Computed values

crystal, space group, system, functional, remark, result
CuAg2InTiSe4, P-42m, -, rMS-RPBEl, -, volume 27.2 A^3/atom
Na2TlAs, P21/m, "Na_i^×, 32-atom cell", GGA-PBEsol, -, calculated HOMO-LUMO energy gap ΔEHL 0.000 eV
CsAsH2, Cm, "(010) surface, 14.8 Å film", GGA-PBEsol, -, surface energy γ 0.16 J/m²
Ca5SbP2, I4/mcm, -, HSE, -, electronic density of states near the Fermi level (within about 0.4 eV) 0.250 states/eV per atom
ordered In0.6Al0.4P0.8Sb0.2, Cm, "V_Al^× (next to 1 P and 3 Sb), 30-atom cell, from the pure elements", GGA-PBEsol, -, E_form 2.23 eV
MgCo5Ga4, P4/mmm, "(101) surface, 11.2 Å film", r²SCAN, doubtful, largest single-site spin moment (m_max) 1.927 Bohr magnetons; electronic density of states near the Fermi level (within about 0.2 eV) 0.396 states/eV per atom; spin polarisation of the electronic states near the Fermi level 11.78 %
KAuSe, Cmcm, "(010) surface, 8.1 Å film", r²SCAN, -, calculated electronic band gap 2.36 eV
ZnAl2SnO6, R3, "V_Al^× (site 1 of 2), 40-atom cell, from the pure elements", PBEsol+D3(BJ), doubtful: it includes the strain energy of another functional's geometry, E_form 11.99 eV
Mg4La4Bi3SbO2, Amm2, -, GGA-PBEsol, -, ΔHf -1.29 eV per atom
Zr3Ti2Zn, P4/mmm, "(110) surface, 8.6 Å film", GGA-PBEsol, -, electronic density of states near the Fermi level (within about 0.2 eV) 1.471 states/eV per atom
wolframite indium niobate, -, "Ag_In, 12.5% Ag", AM05, "doubtful: the cells may differ in a second way, such as a distortion that only some of them made, so their differences needn't come from the stated change", calculated widest gap in the density of states around EF 2.121 eV; calculated HOMO-LUMO energy gap ΔEHL 0.696 eV
H3OBr, R3m, "two-dimensional structure, 1 layer", HSEsol, -, electron effective mass m* 0.53 m_e